Simulation summary

[PET-MAD-S 1.6 (machine-learned potential)] Cd6S5Se in R3m, #160, pressurized to 2 GPa: volume = 25.1 Å^3/atom
[SevenNet-0 (machine-learned potential)] SrCu2O4 in I41/a: elastic tensor component C44 = 38.00 GPa, Voigt-Reuss-Hill Poisson ratio ν_VRH = 0.355, polycrystalline P-wave velocity = 5.355 km s⁻¹, polycrystalline transverse sound velocity = 2.541 km s⁻¹, Θ_D (elastic) = 367.4 K
[HSE06] sodium yttrium indium bromide (NaYIn2Br6) in R3, #146: formation energy from the elements = -1.53 eV atom⁻¹
[MACE-MPA-0 (machine-learned potential)] Cu3AsSe4 in I-42m, #121, +0.5% isotropic strain within the (110) plane: volume = 22.4 Å^3/atom
[LDA] rutile tin dioxide, +1.6% axial strain along [110] at fixed cross-section: theoretical electronic band gap = 0.68 eV [measured: unstrained SnO2 (rutile, P42/mnm): band gap = 3.5 eV]
[vdW-DF-C09] PbAg2GeO4 in I222, #23: CBM effective mass = 0.72 m₀
[PBEsol] orthorhombic cesium lead bromide in Pnma, #62: theoretical electronic band gap = 2.75 eV
[PBEsol+D3(BJ)] rubidium magnesium gold telluride (RbMgAuTe2) in I-4m2, #119: CBM effective mass = 0.12 m₀
[AM05] Sr2BO3Br in P321, #150: volume = 22.6 Å^3/atom
[MACE-MPA-0 (machine-learned potential)] intermetallic Hf5FeAg4 in P4/mmm, #123: elastic tensor component C44 = 49.86 GPa, Voigt-Reuss-Hill Poisson ratio ν_VRH = 0.353, polycrystalline P-wave velocity = 3.658 km s⁻¹, polycrystalline transverse sound velocity = 1.741 km s⁻¹, Θ_D (elastic) = 219.1 K
[SevenNet-l3i5 (machine-learned potential)] cesium hafnium antimonide (CsHfSb) in P4/nmm, #129: formation energy from the elements = -0.39 eV atom⁻¹
[r²SCAN] tetragonal perovskite SRO in I4/mcm, #140, pressurized to 1.5 GPa: magnetic moment per atom = 0.40 μB per atom [measured: SrRuO3 (perovskite) at ambient pressure: saturation moment per atom = 0.32 μB (approximate, ground state)]